Computed values

Task: estimate the r2SCAN+rVV10 result for TlUO3Cl (P21/m, no. 11).
Answer: electrons per atom (filled shells, U 5f) 2.6, band centre from the valence band top (filled shells, U 5f) -2.15 eV, electrons per atom (filled shells, O 2p) 4.4, band centre from the valence band top (filled shells, O 2p) -2.76 eV, electrons per atom (filled shells, Cl 3p) 5.4 and band centre from the valence band top (filled shells, Cl 3p) -1.95 eV

Q: What does r2SCAN+U give for Ni5CrO4(BO3)2 (Pmc21, no. 26)?
A: The electrons per atom (filled shells, O 2p) is 5.1 and the band centre from the Fermi level (filled shells, O 2p) is -4.12 eV.

Task: estimate the r²SCAN result for SrAu3Sc4O12 (Im-3, no. 204).
Answer: calculated whole band gap of the insulating spin 2.36 eV

Q: What does r²SCAN give for tantalum hemicarbide (Ta2C) (Pbcn, no. 60)?
A: The absorption of a small sphere in water (400 to 700 nm) is 12 μm²/μm³ and the absorption of a small sphere in water (700 to 1350 nm) is 4.7 μm²/μm³.